DFT results

| formula | symmetry | method | calculated band gap [eV] |
|---|---|---|---|
| Rh$_6$VZr | P4/mmm, tetragonal | DFT-r2SCAN | 0.0 |
| Th(HSO4)2(SO4) | P-1 | DFT-r2SCAN | 5.2 |
| ScCaSe$_2$ | P4/nmm, tetragonal | DFT-HSE06 | 0.0 |
| NiPt2 | Pm | DFT-HSE06 | 0.0 |